Simulation summary

| Compound | Space group | Case | Method | Remark | Result |
|---|---|---|---|---|---|
| aqueous oxidation of the Si-Sb bond of SiH2(OH)-SbH2 (a cluster model of antimony-doped silicon) by peracetic acid with HF | - | 1 mol dm⁻³ preassociated etchant, 3 further water molecules treated explicitly, oxidation in one elementary step | r2SCAN-D4/SMD//B3LYP-D4 | this method missed its lab check | Gibbs energy of the reactant complex relative to the separated reactants (25 °C) 16.8 kJ/mol; Gibbs energy of the transition state relative to the separated reactants (Si-O forms, Sb-O forms, Si-Sb breaks, O-O breaks and 5 H transfers, 25 °C) 57.4 kJ/mol; Gibbs energy of the product complex relative to the separated reactants (25 °C) -422.8 kJ/mol |
| gallium arsenide | F-43m | interstitial O at the As core of the vacancy-type Frank partial dislocation, b = 1/3⟨111⟩, ξ = ⟨110⟩, SF plane (111), best core geometry from the search, supercell length 16.0 Å per defect along the line | r²SCAN | - | distance from O to its nearest atom (at the core, charge 0) 1.77 Å; Löwdin charge of O (at the core, charge 0) -0.71 e; distance of its best site from the core's centre (charge 0) 2.6 Å; excess Voronoi volume of its best site in the clean core (charge 0) 10.0 % |
| HfO2 (amorphous, 6.7 surface OH per nm²) | - | C atom (in C6H19AlN3; bonded to 3 H and N; one of 6 alike) of reacted Al(NMe2)3 (turned into C6H19AlN3 (with H from the slab, on Hf and O)), adsorbed at a surface density of 0.84 × 10¹⁴ per cm² | r2SCAN on r2SCAN+rVV10 geometries | one small patch, and a learned potential made the glass; other products may be lower | Bader charge of C (ground state) 0.33 e; Bader charge of C (with the core hole, counting its charge) -0.79 e; adsorbate's gain of Bader electrons with the core hole (which overstates the charge transfer) 0.11; range of the initial-state C 1s shifts over the like atoms (highest less lowest) 0.84 eV |
| hydrogen interstitial (H_i) in a-In-Ga-Zn-O with In:Ga:Zn = 1:1:4 | - | S2 (156-atom structural model) | HSE06 + transition-state theory with r2SCAN prefactors | a learned potential made the glass; the activation energy is too high, to judge by measurements | activation energy of the defect's diffusivity (charge +1, 100 to 400 °C) 1.15 eV; log10 of the diffusivity's Arrhenius prefactor in cm²/s (charge +1, 100 to 400 °C) -1.5 |
| a shorted capacitor of polar (Pca21) ZrO2 (111) between Ru(0001) electrodes | - | 6 cation planes thick, hcp Ru strained to fit the film, abrupt single-domain model, polarization counted from cubic fluorite, polarized from bottom to top, with one O vacancy just under cation plane 3 from the bottom (by its place in the cubic fluorite), on a site that is fourfold in the bulk, one per 46 Å², neutral cell | r2SCAN+rVV10 | not checked against measurements | distance from the emptied site to the nearest Zr (after relaxation) 2.14 Å; distance from the emptied site to the nearest O (after relaxation) 2.42 Å |
| zirconium trialuminide | I4/mmm | cleavage along the (110) plane, D0₂₃-type, split-plane cleavage (one plane shared between both sides), Al termination on both faces | r²SCAN | r2SCAN probably overstates the clean faces' magnetism; this cut was chosen for its relaxed work, and a flat one may break fewer bonds | largest atomic magnetic moment (at a rigid opening of 2.6 Å) 0.14 μB; largest atomic magnetic moment (at a rigid opening of 3.6 Å) 0.16 μB; largest atomic magnetic moment (rigidly separated, far apart) 0.18 μB |
| the gas-phase abstraction MoO2(acac)2 + CH3 → MoO2(CH3C(O)CHC(CH2)O)(acac) + CH4 | - | acac: acetylacetonate | transition-state theory with Eckart tunneling on ωB97M-V//ωB97X-D3(BJ) | not checked against measurements | log10 of the reaction probability per collision (100 °C, high-pressure limit) -8.7; log10 of the reaction probability per collision (200 °C, high-pressure limit) -8.0; log10 of the reaction probability per collision (300 °C, high-pressure limit) -7.4; log10 of the reaction probability per collision (400 °C, high-pressure limit) -6.9 |
| ScSi(010) surface reaction cyclo[CH(SiI)CHCHCHCH](ad) → cyclo[CH(Si)CHCHCHCH](ad) + I(ad) (Sc/Si-terminated, axis convention c < a < b) | - | - | harmonic transition-state theory on RPBE//rev-vdW-DF2 | - | log10 of the forward rate constant in s⁻¹ (200 °C) 9.8; log10 of the forward rate constant in s⁻¹ (300 °C) 10.2; log10 of the forward rate constant in s⁻¹ (400 °C) 10.5; log10 of the backward rate constant in s⁻¹ (300 °C, per site at unit coverages) -1.0 |